First-principles data

With HSE06, we obtain for Ti2VZn in Cmmm a near-Fermi-level density of states (DOS, window half-width ≈ 0.4 eV) of 0.903 states/eV per atom.